Computed values

With DFT-HSE06, we obtain for CdInGaSnP4 in #82 a computed least direct gap of 1.52 eV, a computed band gap with spin-orbit coupling of 1.49 eV, a density of 4.64 g/cm³ and an energy above competing phases of 12 meV/atom.

Calculations on CaAg2GeTe4 in I-42m with DFT-HSE06 yield a computed band gap of 1.41 eV.